{"compound": "NbIr₄Al₅", "space_group": "P4/mmm", "method": "DFT-r2SCAN", "calculated E_g [eV]": 0.00}
{"compound": "ordered Ge₀.₇₅Si₀.₂₅", "space_group": "P2₁/m", "method": "DFT (LDA)", "remark": "doubtful: the gap is so narrow that the bands may be crossed or inverted", "calculated minimum direct energy gap [eV]": 0.076}
{"compound": "stibioclaudetite (SbAsO₃)", "space_group": "P2₁/c", "system": "Si_Sb, sublattice concentration 1/8", "method": "HSE06+D3(BJ)", "calculated largest eigenvalue gap in the neighborhood of the Fermi level [eV]": 2.938, "calculated energy gap between occupied and unoccupied states [eV]": 2.938, "total spin magnetic moment of the cell [Bohr magnetons]": 1, "maximum local spin moment [Bohr magnetons]": 0.143}
{"compound": "ordered HfSnS₂.₅Se₁.₅", "space_group": "Pm", "method": "HSE06+D3(BJ)", "calculated largest eigenvalue gap in the neighborhood of the Fermi level [eV]": 1.306, "calculated energy gap between occupied and unoccupied states [eV]": 1.306}
{"compound": "ilmenite CdSnO3", "space_group": "R-3", "method": "DFT-PBEsol", "calculated E_g [eV]": 1.04, "measured": "band gap = 3.07 eV (ilmenite)"}
{"compound": "PbCd₃Se₃Te", "space_group": "Pmm2", "system": "V_Cd⁰ (next to 2 Se and 2 Te), 32 atoms/cell", "method": "DD-r2SCANH", "calculated largest eigenvalue gap in the neighborhood of the Fermi level [eV]": 1.659, "calculated energy gap between occupied and unoccupied states [eV]": 1.659}
{"compound": "Ti₂RhPtCu₂Al₂", "space_group": "P4̄m2", "system": "Ga_Pt, sublattice concentration 1/4", "method": "DFT-r2SCAN", "electronic DOS in a window of about ±0.4 eV centered on the Fermi energy [states/eV per atom]": 0.466}
{"compound": "YSc2In2N5", "space_group": "R3m", "method": "PET-MAD-S 1.6 (machine-learned potential)", "formation energy from the elements [eV/atom]": -1.25}